Calculations on Rb2LiGaAs2 (space group Ibam) with r2SCAN+rVV10 yield an occupied As 4s band center relative to the valence band maximum of -9.70 eV, a 4p orbital population per As atom (occupied states) of 4.3 and an occupied As 4p band center relative to the valence band maximum of -1.60 eV.